Computed values

Compound	System	Functional	Remark	Bader charge of Al (ground state) [e]	Bader charge of Al (with the core hole, counting its charge) [e]	Adsorbate's gain of Bader electrons with the core hole (which overstates the charge transfer)
Si(100)-(2×1):Cl with Cl–Si–Si–Cl dimers	Al atom (in C6H18AlN3; bonded to 3 N, and to Cl of the surface) of reacted Al(NMe2)3 (turned into C6H18AlClN3 (with Cl from the slab, on Si)), coverage 0.85 per nm²	r2SCAN on r2SCAN+rVV10 geometries	other products may be lower	2.40	2.67	0.30